First-principles data

| Crystal | System | Method | Remark | Permeation barrier (highest point on the lowest-barrier path through the glass, relative to the free gas) [eV] | Diffusion activation energy ED (maximum along the most favourable pathway through the glass, measured from the most stable site) [eV] |
|---|---|---|---|---|---|
| fluorosilicate glass (SiOF) with 7% F (modelled as Si36F8O68) | one NO molecule, at one cell's bottleneck, in a ring of 11 Si and 11 O atoms, centred 2.02 Å from the nearest atom of the undisturbed glass, closest contact O to F 2.61 Å | rev-vdW-DF2 on r2SCAN+rVV10 geometries | not checked against measurements; the glass is a bond-switching model; the search can miss sites where the gas takes an electron or reacts | 0.42 | 0.69 |